compound  space group  theory  result
Al2InAsPSb  C2  LDA  calculated E_gap 0.45 eV
Ca3PBr3  Pm-3m  PET-OMAD-S (machine-learned potential)  softest optical mode frequency at q = 0 (negative if unstable) 39.01 cm⁻¹